ωB97M-V//ωB97X-D3(BJ) predicts that the gas-phase dissociation InBr3(SMe2)⁺ (in loosely held pieces) → InBr2(SMe2)⁺ + Br (remark: not checked against measurements; DFT may falsely share the charge between the ion's pieces) has a dissociation energy at 0 K of 0.95 eV.
r²SCAN gives an unsupported nanowire of diameter 0.42 nm with its axis along [111], made of NiAl in Pm3̄m, cubic (6 atoms per unit cell, composition Al₃Ni₃) (remark: not checked against measurements) an excess energy over the bulk crystal (0 K) of 1.587 eV/atom and an excess energy per nominal surface area (0 K) of 2.31 J/m².
scalar-relativistic MP2 predicts that an isolated pair of neutral S and I atoms (lowest electronic state found, head-on collision, by centre-of-mass energy) (remark: not checked against measurements) has a distance of closest approach (at 1 eV) of 1.852 Å, a distance of closest approach (at 3 eV) of 1.772 Å, a distance of closest approach (at 10 eV) of 1.614 Å, a distance of closest approach (at 30 eV) of 1.403 Å, a distance of closest approach (at 100 eV) of 1.113 Å and a distance of closest approach (at 300 eV) of 0.834 Å.
r2SCAN with half a core hole predicts that an O atom (of a hydroxyl; neighbours Ga at 2.00 Å (which has 5 O), In at 2.28 Å (5 O); H at 0.982 Å; 0.98 Å from the defect) at interstitial H (charge +1; as a hydroxyl; nearest metals Ga at 2.4 Å, In at 2.6 Å, Ga at 2.8 Å, Ga at 2.9 Å and Zn at 3.0 Å) in InGaZnO₄ with an amorphous structure (smeared by 1 eV, energy axis anchored to the peak position measured for ZnO) (remark: such values missed their lab check; a learned potential made the glass; includes a lasting rearrangement of the glass) has an onset of the O K-edge absorption (where the cross-section reaches 0.25 Mb) of 533.25 eV, a centroid of the O K-edge absorption (over 528 to 548 eV) of 539.95 eV, a peak energy of the O K-edge absorption (1st of 2 peaks) of 534.7 eV and a peak energy of the O K-edge absorption (2nd of 2 peaks) of 540.2 eV.
ωB97M-V//ωB97X-D3(BJ) predicts that the product complex of the gas-phase ligand exchange Ti(N(CH3)2)4 + Si2H6 → TiH(N(CH3)2)3 + CH3N(CH3)SiH2SiH3 (singlet) (remark: not checked against measurements) has an enthalpy at 298 K relative to the separated reactants of 21.4 kJ/mol.
transition-state theory on RPBE//r2SCAN+rVV10 gives the reaction CH3* + H* → CH4(g) (recombinative desorption) at two neighbouring top atoms (Ga-CH3 and Ga-H) on otherwise hydrogen-covered GaN (0001) face with a single Al atom incorporated at the closest equivalent outermost-layer site not directly bonded to the reaction center (fractional H surface coverage 0.75, slab supercell with 1.05 nm² surface area per side) (remark: r2SCAN+rVV10 missed its lab check on barriers) a log10 of the rate constant of crossing the barrier in s⁻¹ (700 °C) of 1.0, a log10 of the rate constant of crossing the barrier in s⁻¹ (900 °C) of 3.1 and a log10 of the rate constant of crossing the barrier in s⁻¹ (1100 °C) of 4.5.
PBE0-D3(BJ)//ωB97X-D3(BJ) predicts that the gas-phase dissociative electron attachment e⁻ + IrOBr4 → IrBr4⁻ + O (remark: not checked against measurements) has a thermochemical threshold energy at 0 K of -1.23 eV.
r2SCAN+rVV10//rev-vdW-DF2 gives solid W(C9H12)(CO)3 (C9H12 has SMILES [CH2-]CCC[c-]1cccc1) (molecular solid, space group: P21/c, formula units per primitive cell: 4) (remark: the same calculation in rev-vdW-DF2 missed its lab check on differences between like compounds) a static sublimation energy (no vibrations) of 115.3 kJ/mol and a sublimation enthalpy at 298 K (estimated as the static energy minus 2RT) of 110.3 kJ/mol.
scalar-relativistic PBE0 predicts that a free pair of neutral strontium and osmium atoms (lowest state found, E(AB) − E(A) − E(B)) (remark: not checked against measurements; lacks spin-orbit coupling, which matters here) has an interaction energy (1.8 Å apart) of 3.367 eV, an interaction energy (2 Å apart) of 0.205 eV and an interaction energy (2.2 Å apart) of -0.818 eV.
r²SCAN gives an Er substitutional in Ge a distance from the Er atom to its nearest neighbour, Ge (charge +1) of 2.68 Å, a displacement of the Er atom from the lattice site (charge +1) of 1.06 Å, a distance from the Er atom to its nearest neighbour, Ge (charge -1) of 2.78 Å and a displacement of the Er atom from the lattice site (charge -1) of 1.11 Å.
PBEsol on rescaled r2SCAN geometries gives a free-standing 1.15 nm thick (111) film of Al in Fm-3m (5 atomic layers, with 7.3 N atoms/nm² adsorbed in an ordered layer on the top face) (remark: not checked against measurements) an adsorption energy per N atom (against ½ N2, negative if bound, without zero-point energy) of -1.39 eV.
r²SCAN gives an O atom (bonded to 1 In and 3 Zn; 3.28 Å from the defect) at interstitial H (charge +1; as a hydroxyl; nearest metals Zn at 2.3 Å, In at 2.3 Å, Zn at 2.4 Å, Ga at 2.7 Å and Zn at 3.0 Å) in a-InGaZnO (In:Ga:Zn = 2:1:3) (remark: not checked against measurements; a learned potential made the glass; without the cell's charged background, about 0.2 eV higher per unit of positive charge; with the core hole its sign may differ) an initial-state O 1s binding-energy shift (relative to its element's mean in the defect-free film) of -0.02 eV and an initial-state O 1s binding-energy shift (relative to the same atom without the defect) of 0.26 eV.
LDA gives wurtzite GaN co-doped with Mg (16.7% of cation sites) and Ta (8.33% of cation sites) (zero external stress, random alloy modelled by one Ga₃₆Mg₈Ta₄N₄₈ SQS) (remark: not checked against measurements) a static permittivity perpendicular to c (at fixed strain) of 10.35 and a static permittivity along c (at fixed strain) of 11.64.
rev-vdW-DF2 predicts that adsorbed CH₃CH₂CH₂CH₃ on Co/Si-terminated CoSi(100) (remark: this method missed its lab check on binding energies) has a harmonic free energy of adsorption at 10 Pa (200 °C) of 0.57 eV, a harmonic free energy of adsorption at 10 Pa (300 °C) of 0.80 eV and a harmonic free energy of adsorption at 10 Pa (400 °C) of 1.03 eV.
harmonic transition-state theory on r2SCAN+rVV10//rev-vdW-DF2 gives the reaction step from Al(CH₃)₃Br* and MoO₂Br* to Al(CH₃)₂Br* and MoO₂(CH₃)Br* on the Mo(321) facet (remark: the same calculation in rev-vdW-DF2 missed its lab check on barriers; the program warned about an electronic state; close to its periodic image, so may depend on the cell's size; the path may rise further; only an estimate, as no saddle converged; further bonds break past the saddle) a log10 of the forward rate constant in s⁻¹ (200 °C, per site at unit coverages) of 8.1, a log10 of the forward rate constant in s⁻¹ (300 °C, per site at unit coverages) of 8.8, a log10 of the forward rate constant in s⁻¹ (400 °C, per site at unit coverages) of 9.3 and a log10 of the backward rate constant in s⁻¹ (300 °C, per site at unit coverages) of 1.3.
one-shot HSE06 on r2SCAN+rVV10 orbitals and geometries gives a free-standing (111) slab of polar orthorhombic (Pca21) HfO₂ with 5 cation layers (polar c axis, 1 × (3 O → 2 N) per 45 Å² cell on each surface) (remark: not checked against measurements) an energy of the crystal that it was cut from relative to the bulk monoclinic (P21/c) phase of 71.9 meV per cation and a change in ionisation energy from the bare film (from the bulk band edge, mean of both faces) of -0.09 eV.
scalar-relativistic PBE0 gives a free pair of neutral molybdenum and silver atoms (lowest state found, E(AB) − E(A) − E(B)) (remark: not checked against measurements) an interaction energy (2.2 Å apart) of 0.024 eV and an interaction energy (2.4 Å apart) of -0.848 eV.
r2SCAN+rVV10 predicts that a surface Ru atom (bonded to 9 Ru, and to O of the adsorbate; 0.1 Å above the adsorbate-free surface's top heavy atom; one of 2 alike) beside the adsorbed product of the step MoO2Cl2 → MoO2Cl* + Cl* on bare Ru(0001) slab (adsorbate coverage of 0.99 per nm²) (remark: the product may have lower forms) has a shortest bond length Ru-Ru of 2.58 Å, a longest bond length Ru-Ru of 2.82 Å and a bond length Ru-O (to the adsorbate) of 2.06 Å.
PBEsol (partly with r2SCAN force constants) + T-matrix and Boltzmann transport gives a C interstitial in Si (charge state +1, 1 unpaired electron, free-carrier scattering neglected, defect concentration 1 × 10²⁰ cm⁻³) (remark: the same calculation in r2SCAN missed its lab check on dopants that give free carriers; leaves out scattering by the defect's spin or reorientation; from a small supercell, whose images affect the defect strongly) a reduction of the lattice thermal conductivity at 300 K of 55 % and an added thermal resistivity at 300 K of 9.3 m K/kW.
PBE0-D3(BJ)/SMD//B3LYP-D4 with no outer waters gives the aqueous conversion of [MnF(OH)(H2O)4] (octahedral, sextet) to [MnF(OH)(H2O)3] (trigonal bipyramidal, sextet) (liquid water as the balancing species) (remark: not checked against measurements) a standard Gibbs energy change at 25 °C of -10.1 kJ/mol.
transition-state theory on ωB97M-V//r2SCAN+rVV10 gives the reaction O-H* + SiH4 → O-SiH3* + H2 on methylated a-SiO₂ (SiOCH model) with 2.8 Si-CH₃ and 1.4 OH per nm² (1.45 nm² slab cell, gas phase at 10 Pa) (remark: r2SCAN+rVV10 missed its lab check on sticking probabilities; one patch of a glass that a learned potential made; the slab may have a lower form) a log10 of the net rate per site in s⁻¹, ignoring competing reactions (150 °C) of -15.1, a log10 of the net rate per site in s⁻¹, ignoring competing reactions (250 °C) of -11.9, a log10 of the net rate per site in s⁻¹, ignoring competing reactions (350 °C) of -9.6 and a log10 of the net rate per site in s⁻¹, ignoring competing reactions (450 °C) of -8.0.
HSE06 on r2SCAN+rVV10 geometries gives polar orthorhombic ZrO₂ whose cation sites are 6.25% Al and 3.12% Ge, with 1.56% of the O sites vacant to compensate (unstressed, one Zr₂₉Al₂GeO₆₃ SQS, uniform polarization inversion, SA-type oxygen displacement across the cation planes, Pbcm structure on the path) (remark: not checked against measurements; the polar phase is strongly distorted) a switching barrier of 183.1 meV per formula unit.
r2SCAN-D4//ωB97X-D3(BJ) gives the gas-phase ion-pair formation e⁻ + BCl2(Me-amd) → BCl2⁺ + Me-amd⁻ + e⁻ (Me-amd: N,N'-dimethylacetamidinato) (remark: not checked against measurements) a thermochemical threshold energy at 0 K of 10.84 eV.
r2SCAN on r2SCAN+rVV10 geometries gives a surface Rh atom (bonded to H and 9 Rh, and to C and B of the adsorbate; 0.1 Å above the adsorbate-free surface's top heavy atom; one of 3 alike) beside intact adsorbed BMe3 on bare Rh(111) slab (adsorbate coverage of 1.01 per nm²) a Bader charge of Rh (ground state) of 0.03 e and a Bader charge of Rh (with the core hole, counting its charge) of -0.08 e.